First-principles data

PtAgCuNi in Pmmm, on the lattice of PtAgCuAl by PBEsol => avg. Fermi velocity v_F 2.744 10⁵ m/s, spin polarization near the Fermi level -22.23 %, largest atomic spin magnetic moment 0.149 μ_B
ScGa5N6 in P3m1 by PBE => cell volume per atom 12.3 Å³ per atom
ordered Si0.5Ge2.5N4 in I-4 by PET-OMAD-S (machine-learned potential) => cell volume per atom 11.0 Å³ per atom
BN in P63/mmc by rVV10 => Voigt–Reuss–Hill shear modulus 89.92 GPa, VRH-averaged elastic modulus E 220.6 GPa, structural energy difference relative to the R3m form 2.08 meV per atom, ν (Hill average) 0.227; vs experiment: Young's modulus = 85.495 GPa (hexagonal, ceramic, 298 K, hot-pressed, parallel to pressing), Poisson's ratio = 0.1 (hexagonal, ceramic, hot isostatically pressed, porosity up to 2%); BN (cubic, F-43m): shear modulus = 409 GPa
HfZrCN in P2/m, uniaxial strain ε = -1% along [001] by MACE-MPA-0 (machine-learned potential) => cell volume per atom 12.2 Å³ per atom
SnSi2 in I4/mmm by rev-vdW-DF2 => density of states within about 0.2 eV of the Fermi energy 0.469 states/eV per atom, avg. Fermi velocity v_F 11.70 10⁵ m/s
TiWAs2 in Imm2, -1% biaxial strain parallel to (010) by PET-OMat-S (machine-learned potential) (remark: without LO-TO splitting) => highest phonon wavenumber at q = 0 (without LO–TO splitting) 330 cm^-1
LaTaO4 in P2/c, +4.5% shear strain between [001] and [010] by PBE => m_h* (harmonic average over directions) 1.944 mₑ, strain energy 5.650 meV per atom, τ 2.853 GPa